Simulation summary

amorphous In-Ga-Zn oxide (In:Ga:Zn = 4:2:3), In atom (bonded to 6 O; 3.24 Å from the defect) at interstitial H (charge -1; as H on metal; nearest metals Zn at 1.6 Å, Zn at 2.0 Å, Ga at 2.5 Å, In at 3.2 Å and In at 3.2 Å) by LAK on r²SCAN geometries (remark: such values missed their lab check, which had only other elements; a learned potential made the glass; usually not the lowest form at this charge) → quadrupole coupling C_Q of ¹¹⁵In 107 MHz
amorphous In-Zn-O with In:Zn = 5:1, In atom (bonded to 5 O; to 6 O without the defect; 3.85 Å from the defect) at interstitial H (charge -1; as a hydroxyl; nearest metals Zn at 2.5 Å, In at 2.6 Å, In at 2.8 Å, In at 2.9 Å and In at 2.9 Å) by HSE06 on r²SCAN geometries (remark: such values missed their lab check, which had only other elements; a learned potential made the glass; it may ionize in a larger cell; metals trap two of the electrons, and in HSE06 such forms are almost never as stable as charge +1; includes a lasting rearrangement of the glass) → quadrupole coupling C_Q of ¹¹⁵In -139 MHz